We ran HSE06 on Hf incorporated on the U sublattice in UNi₄Zn (F-43m) (substituted fraction x = 1/4) and found that its density of states within about 0.4 eV of the Fermi level is 0.600 states/eV per atom.
We ran r2SCAN on Zn incorporated on the Sn sublattice in Cu3Au-type Ni₃Sn (substituted fraction x = 1/8) and found that its density of states within about 0.4 eV of the Fermi level is 0.892 states/eV per atom.
We ran PBEsol on IrNi₅PtAg (I2₁2₁2₁) and found that its density of states within about 0.4 eV of the Fermi level is 1.517 states/eV per atom, its spin polarisation near the Fermi level is -17.16 %, its largest spin moment on one atom is 0.409 μB and its energy of mixing from IrNi6Ag and IrPt6Ag in the P4/mmm structure is -14.17 meV/atom.
We ran PBEsol on Hg incorporated on the Al sublattice (next to 12 Al) in AgCu₂Al₄ (R-3m) (substituted fraction x = 1/16) and found that its density of states within about 0.4 eV of the Fermi level is 0.282 states/eV per atom.
When Nb incorporated on the Sc sublattice in Sc₂Zn₃In₃ (Pmmm) (25% Nb doping) is calculated with r2SCAN, the density of states within about 0.4 eV of the Fermi level is 0.344 states/eV per atom.
We ran OFR2 on a neutral Al antisite on the Ti site in TiPtAl (P6₃/mmc) (supercell size: 36 atoms) and found that its density of states within about 0.4 eV of the Fermi level is 0.699 states/eV per atom.
When a neutral Se vacancy (site 1 of 7) in TaW₃SSe₇ (Pm) (supercell size: 24 atoms) is calculated with rVV10, the density of states within about 0.4 eV of the Fermi level is 0.376 states/eV per atom.
When Al incorporated on the Zn sublattice in SrAu₃Zn₂ (P6/mmm) (substituted fraction x = 1/12) is calculated with r2SCAN, the density of states within about 0.4 eV of the Fermi level is 0.372 states/eV per atom.
When Ag incorporated on the Pt sublattice in LaPtAs (P6₃/mmc) (substituted fraction x = 1/8) is calculated with PBEsol, the density of states within about 0.4 eV of the Fermi level is 0.493 states/eV per atom.
When CuGe (P6₃/mmc) is calculated with PBEsol, the density of states within about 0.4 eV of the Fermi level is 0.325 states/eV per atom.
When MnAu₅Zn₂ (Pbam) is calculated with HSE06, the density of states within about 0.4 eV of the Fermi level is 0.258 states/eV per atom, the spin polarisation near the Fermi level is -9.27 % and the largest spin moment on one atom is 4.457 μB.
We ran r2SCAN+rVV10 on TiMnSb (Pnma) (remark: doubtful) and found that its density of states within about 0.4 eV of the Fermi level is 0.475 states/eV per atom, its spin polarisation near the Fermi level is -44.30 % and its largest spin moment on one atom is 3.474 μB.
When PdAg₂ (Pnma) is calculated with HSE06, the density of states within about 0.4 eV of the Fermi level is 0.253 states/eV per atom.
We ran HISS on MnPt₂Pd₆ (C2/m) (remark: not the ground state) and found that its density of states within about 0.4 eV of the Fermi level is 0.410 states/eV per atom, its spin polarisation near the Fermi level is -52.55 % and its largest spin moment on one atom is 4.460 μB.
When Ag5ZnIn (P4/mmm) is calculated with r2SCAN, the density of states within about 0.4 eV of the Fermi level is 0.326 states/eV per atom.
When YFe₃Ni₂ (P6/mmm) is calculated with r2SCAN+rVV10, the density of states within about 0.4 eV of the Fermi level is 0.776 states/eV per atom, the spin polarisation near the Fermi level is -60.71 % and the largest spin moment on one atom is 2.807 μB.